{"compound": "Ta4Ba3O12", "space_group": "No. 229", "method": "HSE06 hybrid DFT", "Voigt-Reuss-Hill Poisson ratio ν_VRH": 0.254}
{"compound": "Ga2Ta3N", "space_group": "No. 213", "method": "GGA-PBEsol", "Voigt-Reuss-Hill Poisson ratio ν_VRH": 0.291, "aggregate compressional wave velocity V_P [km s⁻¹]": 5.227, "transverse wave speed c_T in a polycrystalline solid [km s⁻¹]": 2.838, "Debye temperature Θ_D from the average sound velocity [K]": 391.3}
{"compound": "Fe2Ti3ZrAs3", "space_group": "No. 38", "method": "r2SCAN meta-GGA", "Voigt-Reuss-Hill Poisson ratio ν_VRH": 0.268, "aggregate compressional wave velocity V_P [km s⁻¹]": 6.002, "transverse wave speed c_T in a polycrystalline solid [km s⁻¹]": 3.380, "Debye temperature Θ_D from the average sound velocity [K]": 451.0}
{"compound": "NiCdRb2F6", "space_group": "No. 225", "method": "r2SCAN meta-GGA", "remark": "not the ground state", "Voigt-Reuss-Hill Poisson ratio ν_VRH": 0.301, "aggregate compressional wave velocity V_P [km s⁻¹]": 4.958, "transverse wave speed c_T in a polycrystalline solid [km s⁻¹]": 2.647, "Debye temperature Θ_D from the average sound velocity [K]": 355.7}
{"compound": "FeYF6", "space_group": "No. 225", "method": "GGA-PBEsol", "Voigt-Reuss-Hill Poisson ratio ν_VRH": 0.322, "aggregate compressional wave velocity V_P [km s⁻¹]": 6.667, "transverse wave speed c_T in a polycrystalline solid [km s⁻¹]": 3.418, "Debye temperature Θ_D from the average sound velocity [K]": 441.7}
{"compound": "Cu2Mg2Sc", "space_group": "No. 2", "method": "GGA-PBEsol", "Voigt-Reuss-Hill Poisson ratio ν_VRH": 0.327, "aggregate compressional wave velocity V_P [km s⁻¹]": 5.072, "transverse wave speed c_T in a polycrystalline solid [km s⁻¹]": 2.575, "Debye temperature Θ_D from the average sound velocity [K]": 327.4}
{"compound": "CoCaLiH6", "space_group": "No. 216", "method": "vdW-DF-C09", "Voigt-Reuss-Hill Poisson ratio ν_VRH": 0.227, "aggregate compressional wave velocity V_P [km s⁻¹]": 6.438, "transverse wave speed c_T in a polycrystalline solid [km s⁻¹]": 3.827, "Debye temperature Θ_D from the average sound velocity [K]": 623.1}
{"compound": "γ′-AlPt3", "method": "GGA-PBEsol", "Voigt-Reuss-Hill Poisson ratio ν_VRH": 0.315, "aggregate compressional wave velocity V_P [km s⁻¹]": 4.765, "transverse wave speed c_T in a polycrystalline solid [km s⁻¹]": 2.474, "Debye temperature Θ_D from the average sound velocity [K]": 337.9}
{"compound": "β-cristobalite silicon(IV) oxide", "space_group": "No. 122", "method": "GGA-PBEsol", "remark": "doubtful: two programs disagree under PBEsol", "Voigt-Reuss-Hill Poisson ratio ν_VRH": 0.043, "expt.": "SiO2 (amorphous): Poisson's ratio = 0.17 (glass)"}
{"compound": "Ni5Mo", "space_group": "No. 216", "method": "GGA-PBEsol", "Voigt-Reuss-Hill Poisson ratio ν_VRH": 0.296}
{"compound": "NaHgPbSb", "space_group": "F-43m", "method": "vdW-DF3-opt2", "Voigt-Reuss-Hill Poisson ratio ν_VRH": 0.377}
{"compound": "BiFe2SbO8", "space_group": "No. 71", "method": "r2SCAN meta-GGA", "remark": "not the ground state", "Voigt-Reuss-Hill Poisson ratio ν_VRH": 0.301, "aggregate compressional wave velocity V_P [km s⁻¹]": 6.678, "transverse wave speed c_T in a polycrystalline solid [km s⁻¹]": 3.565, "Debye temperature Θ_D from the average sound velocity [K]": 523.9}
{"compound": "Cu2TaTi3", "space_group": "No. 123", "method": "GGA-PBEsol", "Voigt-Reuss-Hill Poisson ratio ν_VRH": 0.393, "aggregate compressional wave velocity V_P [km s⁻¹]": 4.766, "transverse wave speed c_T in a polycrystalline solid [km s⁻¹]": 2.001, "Debye temperature Θ_D from the average sound velocity [K]": 273.4}
{"compound": "TaCs2Br6", "space_group": "No. 225", "method": "GGA-PBEsol", "Voigt-Reuss-Hill Poisson ratio ν_VRH": 0.262, "aggregate compressional wave velocity V_P [km s⁻¹]": 2.021, "transverse wave speed c_T in a polycrystalline solid [km s⁻¹]": 1.147, "Debye temperature Θ_D from the average sound velocity [K]": 117.8}
{"compound": "Cu6LuO8", "space_group": "No. 225", "method": "GGA-PBEsol", "Voigt-Reuss-Hill Poisson ratio ν_VRH": 0.375}
{"compound": "GaNi4Fe2Mn", "space_group": "No. 38", "method": "GGA-PBEsol", "Voigt-Reuss-Hill Poisson ratio ν_VRH": 0.321, "aggregate compressional wave velocity V_P [km s⁻¹]": 5.548, "transverse wave speed c_T in a polycrystalline solid [km s⁻¹]": 2.848, "Debye temperature Θ_D from the average sound velocity [K]": 424.5}
{"compound": "NbHfPb2O6", "space_group": "No. 225", "method": "MACE-MPA-0 (machine-learned potential)", "Voigt-Reuss-Hill Poisson ratio ν_VRH": 0.352, "aggregate compressional wave velocity V_P [km s⁻¹]": 5.048, "transverse wave speed c_T in a polycrystalline solid [km s⁻¹]": 2.414, "Debye temperature Θ_D from the average sound velocity [K]": 334.4}
{"compound": "PdSbF6", "space_group": "No. 225", "method": "GGA-PBEsol", "Voigt-Reuss-Hill Poisson ratio ν_VRH": 0.389, "aggregate compressional wave velocity V_P [km s⁻¹]": 4.734, "transverse wave speed c_T in a polycrystalline solid [km s⁻¹]": 2.019, "Debye temperature Θ_D from the average sound velocity [K]": 259.5}
{"compound": "AlPbO3", "space_group": "No. 221", "method": "r2SCAN meta-GGA", "Voigt-Reuss-Hill Poisson ratio ν_VRH": 0.318, "aggregate compressional wave velocity V_P [km s⁻¹]": 5.325, "transverse wave speed c_T in a polycrystalline solid [km s⁻¹]": 2.752, "Debye temperature Θ_D from the average sound velocity [K]": 416.0}
{"compound": "HfCa6O8", "space_group": "No. 225", "method": "GGA-PBEsol", "Voigt-Reuss-Hill Poisson ratio ν_VRH": 0.225, "aggregate compressional wave velocity V_P [km s⁻¹]": 6.953, "transverse wave speed c_T in a polycrystalline solid [km s⁻¹]": 4.140, "Debye temperature Θ_D from the average sound velocity [K]": 563.1}
{"compound": "Co6BPb2", "space_group": "No. 225", "method": "MACE-MPA-0 (machine-learned potential)", "Voigt-Reuss-Hill Poisson ratio ν_VRH": 0.347, "aggregate compressional wave velocity V_P [km s⁻¹]": 4.527, "transverse wave speed c_T in a polycrystalline solid [km s⁻¹]": 2.193, "Debye temperature Θ_D from the average sound velocity [K]": 313.1}
{"compound": "ZrAg3NaSe4", "space_group": "No. 215", "method": "BLYP", "Voigt-Reuss-Hill Poisson ratio ν_VRH": 0.302, "aggregate compressional wave velocity V_P [km s⁻¹]": 2.896, "transverse wave speed c_T in a polycrystalline solid [km s⁻¹]": 1.543, "Debye temperature Θ_D from the average sound velocity [K]": 163.8}
{"compound": "CoMo3", "space_group": "No. 223", "method": "SevenNet-0 (machine-learned potential)", "Voigt-Reuss-Hill Poisson ratio ν_VRH": 0.383, "aggregate compressional wave velocity V_P [km s⁻¹]": 6.124, "transverse wave speed c_T in a polycrystalline solid [km s⁻¹]": 2.664, "Debye temperature Θ_D from the average sound velocity [K]": 364.8}
{"compound": "NbRb2I6", "space_group": "No. 225", "method": "PET-OMAD-S (machine-learned potential)", "Voigt-Reuss-Hill Poisson ratio ν_VRH": 0.284, "aggregate compressional wave velocity V_P [km s⁻¹]": 2.145, "transverse wave speed c_T in a polycrystalline solid [km s⁻¹]": 1.179, "Debye temperature Θ_D from the average sound velocity [K]": 115.2}